According to r²SCAN+rVV10, a (120)-oriented surface of CdBeS2 (Pna2_1) has a γ_surf of 0.64 J m⁻².
At the r2SCAN level, a (112)-oriented surface of Ta4SiB (P4/mcc) shows a γ_surf of 3.17 J m⁻².
According to r2SCAN, a (221)-oriented surface of CsCl-type GdAl has a γ_surf of 1.25 J m⁻².
At the r2SCAN level, a (001)-oriented surface of H-type La2Si2O7 shows a γ_surf of 0.79 J m⁻².
At the r2SCAN level, a (11-23)-oriented surface of Sc3Rh4Zn (R-3m) shows a γ_surf of 1.98 J m⁻².
According to r²SCAN+rVV10, the (12-35) surface of Sr5ZrTi4O15 (R-3m) has a γ_surf of 1.66 J m⁻².
According to r2SCAN, a (001)-oriented surface of η-Mn3N2 has a γ_surf of 1.21 J m⁻².
According to PBEsol, a (131)-oriented surface of Ti4GeN2 (Cmcm) has a γ_surf of 2.05 J m⁻².